Calculated properties

V-W-Pb compound VW12Pb (P4/nmm) by r2SCAN meta-GGA -> volume per atom 16.8 Å³/atom
Pd3Se8 (palladium selenide) (P1) by r2SCAN meta-GGA -> bulk modulus K 22 GPa
BaSrIrTaO6 (F-43m) by r2SCAN meta-GGA -> volumetric mass density 8.83 g/cc, E_coh 6.26 eV per atom
LaScS3 (lanthanum scandium sulfide) (Pnma) by r2SCAN meta-GGA -> enthalpy of formation -2.40 eV per atom
Zr6ON2 (Pnnm), (120) facet by r2SCAN meta-GGA -> vacuum work function 3.75 eV
TiPt6Sb (titanium platinum antimonide) (R-3m) by r2SCAN meta-GGA -> net magnetic moment μ 0.00 μ_B/atom
Y-Cr-Ga compound YCr4Ga8 (I4/mmm) by r2SCAN meta-GGA -> bulk modulus K 82 GPa
Zr2Ta4C5 (zirconium tantalum carbide) (C2/m) by r2SCAN meta-GGA -> volumetric mass density 11.55 g/cc, energy above the convex hull of competing phases 54 meV/atom, E_coh 8.18 eV per atom, D(EF) 0.33 per eV per atom
Sc5BiSb4 (I4/m) by r²SCAN+rVV10 -> volumetric mass density 6.00 g/cc, energy above the convex hull of competing phases 4 meV/atom, E_coh 4.55 eV per atom, D(EF) 0.15 per eV per atom
Sr9Bi2Te6 (strontium bismuth telluride) (P-3m1) by r²SCAN+rVV10 -> volume per atom 38.5 Å³/atom
FeCrO(PO4) (Pnnm) by r²SCAN+U -> volumetric mass density 3.72 g/cc, energy above the convex hull of competing phases 52 meV/atom
Li2CaMgAl2N4 (P21/c) by r2SCAN meta-GGA -> volumetric mass density 2.82 g/cc, energy above the convex hull of competing phases 42 meV/atom, E_coh 4.47 eV per atom